Calculated properties

DFT-HSE06 run on O-vacancy defect near the interface between GeO2 and Ge(110), 4.4 Å into the amorphous GeO2 from interface 1, at a site bonded to 2 Ge (remark: one site in one model; one charge is only metastable; this method missed its lab check) finished: transition level above valence band of Ge (+2/0) = -0.52 eV, transition level below conduction band of Ge (+2/0) = 1.19 eV, transition level above valence band of amorphous GeO2 (+2/0) = 2.75 eV, transition level below conduction band of amorphous GeO2 (+2/0) = 2.44 eV, transition level above valence band of Ge (+1/0) = -1.14 eV, transition level below conduction band of Ge (+1/0) = 1.81 eV
TASK run on single Ge vacancy in the near-interface region of HfO2 on (001)-oriented Ge, 7.5 Å into the Ge from interface 1, the upper (001) face of Ge against HfO2, at a site bonded to 4 Ge (remark: one site in one model; one charge is only metastable; not converged with the cell's size; an unsure charge correction; the same calculation in HSE06 missed its lab check) finished: transition level above valence band of Ge (-3/-4) = 1.05 eV
HISS run on O-vacancy center plus extra F in the near-interface region of the Al2O3/Ge(001) structure, 0.4 Å into the amorphous Al2O3 from interface 1, the upper (001) face of Ge against Al2O3 (remark: one site in one model; includes a wider rearrangement of the stack; its depth differs with its charge; the same calculation in HSE06 missed its lab check) finished: transition level above valence band of Ge (+1/-1) = 0.65 eV
DFT-r2SCAN run on interstitial H near the interface of pseudomorphic Ge on Si(001), 0.0 Å into the Si from interface 1, bonded to 1 Ge + 1 Si at charge +1, bonded to 1 Si at charge -1 (remark: one site in one model; one charge is only metastable; the same calculation in HSE06 missed its lab check) finished: transition level above valence band of Ge (+1/0) = -0.02 eV, transition level above valence band of Ge (+1/-1) = -0.28 eV, transition level above valence band of Ge (0/-1) = -0.53 eV